Computed values

* monoclinic HfO₂(1̄11) hydroxylated to 2.3 bridged and 2.3 terminal OH groups/nm², C atom (in C12H30HfN3; bonded to 2 H, N and C; one of 5 alike) of the adsorbed product of the step O-H* + Hf(NEt2)4 → O-Hf(NEt2)3* + HNEt2, coverage 0.76 per nm²: PBEsol ΔSCF on r2SCAN+rVV10 geometries (remark: its lab check passed, but had no case like this; the product may have lower forms) core-level C 1s binding energy (from the vacuum level of the adsorbate-free surface, calibrated to one measured line) 290.55 eV
* clean Ru(0001) surface, C atom (in CH3; bonded to 3 H, and to 3 Ru of the surface) of reacted AlMe2(OiPr) (split into C4H10AlO (on Ru) and CH3 (on Ru)), coverage 0.99 per nm²: PBEsol ΔSCF on r2SCAN+rVV10 geometries (remark: its lab check passed, but had no case like this; other products may be lower) core-level C 1s binding energy (from the Fermi level, calibrated to one measured line) 284.27 eV
* gaseous N,N'-di-tert-butylacetamidine (HtBu-amd), C atom (bonded to 3 H and C; C-C 1.52 Å), isolated molecule: RPBE ΔSCF on r2SCAN+rVV10 geometries core-level C 1s binding energy (from the vacuum level, calibrated to one measured line) 290.50 eV, core-level C 1s binding-energy shift (relative to C bonded to 4 H in gaseous CH4) -0.34 eV
* gaseous 2-butyne, C atom (bonded to 3 H and C; one of 2 alike), isolated molecule: r2SCAN ΔSCF on r2SCAN+rVV10 geometries core-level C 1s binding energy (from the vacuum level, calibrated to one measured line) 291.43 eV, core-level C 1s binding-energy shift (relative to C bonded to 4 H in gaseous CH4) 0.58 eV, initial-state part of the C 1s shift (relative to C bonded to 4 H in gaseous CH4) 0.97 eV, final-state (screening) part of the C 1s shift (relative to C bonded to 4 H in gaseous CH4) -0.39 eV
* (2×1)-reconstructed Si(100) surface with one Si–OH and one Si–H per dimer, all Si–OH on the same side of the row, C atom (bonded to 3 H and N; one of 8 alike) of intact adsorbed Zr(NMe2)4, coverage 0.85 per nm²: r2SCAN ΔSCF on r2SCAN+rVV10 geometries (remark: its lab check passed, but had no case like this; at best metastable, as a reacted form is lower) core-level C 1s binding energy (from the vacuum level of the adsorbate-free surface, calibrated to one measured line) 289.58 eV
* clean Cu(111) surface, C atom (bonded to N and 2 C; C-N 1.36 Å, C-C 1.39 to 1.41 Å) of intact adsorbed benzotriazole, coverage 1.14 per nm²: r2SCAN ΔSCF on r2SCAN+rVV10 geometries (remark: its lab check passed, but had no case like this) core-level C 1s binding energy (from the Fermi level, calibrated to one measured line) 286.27 eV
* amorphous Al2O3 with 7.2 OH per nm², C atom (bonded to 3 H and C; one of 2 alike) of intact adsorbed SiH3(NEt2), coverage 0.90 per nm²: HSE06 ΔSCF on r2SCAN+rVV10 geometries (remark: its lab check passed, but had no case like this; one small patch, and a learned potential made the glass; the surface is metastable, as it has a lower form) core-level C 1s binding energy (from the vacuum level of the adsorbate-free surface, calibrated to one measured line) 290.23 eV
* Si₀.₅Ge₀.₅(100)(2×1) surface with one hydrogen atom bonded to each end of every dimer, C atom (in C4H12HfO4; bonded to 3 H and O; C-O 1.40 Å; one of 3 alike) of reacted Hf(OMe)4 (inserted into a surface Ge-Si bond), coverage 0.82 per nm²: r2SCAN ΔSCF on r2SCAN+rVV10 geometries (remark: its lab check passed, but had no case like this; one random arrangement of the alloy; other products may be lower) core-level C 1s binding energy (from the vacuum level of the adsorbate-free surface, calibrated to one measured line) 291.20 eV
* Ir(111), with a quarter layer of O in fcc hollows (2×2), C atom (bonded to H, 2 C and Ir, and to Ir of the surface) of intact adsorbed (1,3-cyclohexadiene)(methylcyclopentadienyl)iridium, coverage 0.98 per nm²: PBEsol ΔSCF on r2SCAN+rVV10 geometries (remark: its lab check passed, but had no case like this) core-level C 1s binding energy (from the Fermi level, calibrated to one measured line) 285.16 eV
* gaseous pyrrole, C atom (bonded to H and 2 C; one of 2 alike), isolated molecule: RPBE ΔSCF on r2SCAN+rVV10 geometries core-level C 1s binding energy (from the vacuum level, calibrated to one measured line) 289.81 eV, core-level C 1s binding-energy shift (relative to C bonded to 4 H in gaseous CH4) -1.03 eV
* bare amorphous InGaZnO4, C atom (bonded to 3 H and C; one of 3 alike) of intact adsorbed dicobalt hexacarbonyl tert-butylacetylene, coverage 0.86 per nm²: r2SCAN ΔSCF on r2SCAN+rVV10 geometries (remark: its lab check passed, but had no case like this; one small patch, and a learned potential made the glass) core-level C 1s binding energy (from the vacuum level of the adsorbate-free surface, calibrated to one measured line) 290.28 eV
* clean Mo(110) surface, C atom (in C8H10O2Ru; bonded to 3 C and Ru; one of 2 alike) of reacted tricarbonyl(2,3-dimethylbutadiene)ruthenium (split into C8H10O2Ru (on Mo) and CO (on Mo)), coverage 0.89 per nm²: PBEsol ΔSCF on r2SCAN+rVV10 geometries (remark: its lab check passed, but had no case like this; other products may be lower; a charge-transfer final state, so the main line may lie higher) core-level C 1s binding energy (from the Fermi level, calibrated to one measured line) 284.86 eV
* clean CoSi₂(111) surface with Si–Co–Si trilayer termination, C atom (bonded to 3 C and N; C-C 1.52 to 1.53 Å, C-N 1.55 Å) of intact adsorbed SiH2(NHtBu)2, coverage 0.91 per nm²: RPBE ΔSCF on r2SCAN+rVV10 geometries (remark: its lab check passed, but had no case like this; at best metastable, as a reacted form is lower) core-level C 1s binding energy (from the Fermi level, calibrated to one measured line) 286.27 eV
* β-Si₃N₄(0001) (6.0 NH₂/nm², 6.0 NH/nm²), C atom (bonded to 3 H and N; one of 6 alike) of intact adsorbed Al(NMe2)3, coverage 0.67 per nm²: r2SCAN ΔSCF on r2SCAN+rVV10 geometries (remark: its lab check passed, but had no case like this) core-level C 1s binding energy (from the vacuum level of the adsorbate-free surface, calibrated to one measured line) 288.99 eV
* gaseous pivalic acid (tBuCOOH), C atom (bonded to 2 O and C), isolated molecule: RPBE ΔSCF on r2SCAN+rVV10 geometries core-level C 1s binding energy (from the vacuum level, calibrated to one measured line) 294.30 eV, core-level C 1s binding-energy shift (relative to C bonded to 4 H in gaseous CH4) 3.46 eV
* clean W(110) surface, C atom (bonded to H and 2 C, and to 2 W of the surface; C-C 1.44 to 1.45 Å, C-surface W 2.56 to 2.57 Å) of intact adsorbed PhSH, coverage 0.88 per nm²: RPBE ΔSCF on r2SCAN+rVV10 geometries (remark: its lab check passed, but had no case like this; at best metastable, as a reacted form is lower) core-level C 1s binding energy (from the Fermi level, calibrated to one measured line) 284.44 eV
* gaseous isopropoxodimethylaluminium dimer ([AlMe2(OiPr)]2), C atom (bonded to 3 H and C; one of 4 alike), isolated molecule: r2SCAN ΔSCF on r2SCAN+rVV10 geometries (remark: its lab check passed, but lacked some of these elements) core-level C 1s binding energy (from the vacuum level, calibrated to one measured line) 290.68 eV, core-level C 1s binding-energy shift (relative to C bonded to 4 H in gaseous CH4) -0.16 eV, initial-state part of the C 1s shift (relative to C bonded to 4 H in gaseous CH4) 0.61 eV, final-state (screening) part of the C 1s shift (relative to C bonded to 4 H in gaseous CH4) -0.77 eV
* bare, distorted (100) surface of cubic TaN, C atom (bonded to H, O and 2 C) of intact adsorbed iPrOH, coverage 0.65 per nm²: PBEsol ΔSCF on r2SCAN+rVV10 geometries (remark: its lab check passed, but had no case like this; the thin slab distorts; the surface is metastable, as it has a lower form; the slab is probably too thin, so it may be 0.4 eV off; the hole is probably overscreened in this small cell) core-level C 1s binding energy (from the Fermi level, calibrated to one measured line) 287.63 eV
* α-cristobalite SiO2(101) with 2.4 OSiMe3 and 2.4 OH per nm², surface C atom (bonded to 3 H and Si; 1.9 Å below the surface's top heavy atom; one of 2 alike): HSE06 ΔSCF on r2SCAN+rVV10 geometries (remark: its lab check passed, but had no case like this; one of several forms of this termination) core-level C 1s binding energy (from the vacuum level, calibrated to one measured line) 288.61 eV
* gaseous ethylbenzene (PhEt), C atom (bonded to 3 C), isolated molecule: HSE06 ΔSCF on r2SCAN+rVV10 geometries core-level C 1s binding energy (from the vacuum level, calibrated to one measured line) 290.26 eV, core-level C 1s binding-energy shift (relative to C bonded to 4 H in gaseous CH4) -0.58 eV
* clean RuAl(110) surface, C atom (bonded to H and 2 C; one of 2 alike) of intact adsorbed Pt(MeCp)Me3, coverage 1.00 per nm²: RPBE ΔSCF on r2SCAN+rVV10 geometries (remark: its lab check passed, but had no case like this; partly dissociated, with a bond stretched by over 18%; at best metastable, as a reacted form is lower) core-level C 1s binding energy (from the Fermi level, calibrated to one measured line) 283.55 eV
* clean NiAl(110) surface, C atom (bonded to H, O and 2 C) of intact adsorbed AlMe2(OiPr), coverage 1.08 per nm²: PBEsol ΔSCF on r2SCAN+rVV10 geometries (remark: its lab check passed, but had no case like this) core-level C 1s binding energy (from the Fermi level, calibrated to one measured line) 286.12 eV
* gaseous acetylacetone (enol) (Hacac), C atom (bonded to O and 2 C; C-O 1.31 Å, C-C 1.38 to 1.49 Å), isolated molecule: r2SCAN ΔSCF on r2SCAN+rVV10 geometries core-level C 1s binding energy (from the vacuum level, calibrated to one measured line) 292.87 eV, core-level C 1s binding-energy shift (relative to C bonded to 4 H in gaseous CH4) 2.03 eV, initial-state part of the C 1s shift (relative to C bonded to 4 H in gaseous CH4) 3.19 eV, final-state (screening) part of the C 1s shift (relative to C bonded to 4 H in gaseous CH4) -1.16 eV
* gaseous (3-aminopropyl)triethoxysilane (APTES), C atom (bonded to 3 H and C; one of 3 alike), isolated molecule: HSE06 ΔSCF on r2SCAN+rVV10 geometries core-level C 1s binding energy (from the vacuum level, calibrated to one measured line) 290.29 eV, core-level C 1s binding-energy shift (relative to C bonded to 4 H in gaseous CH4) -0.55 eV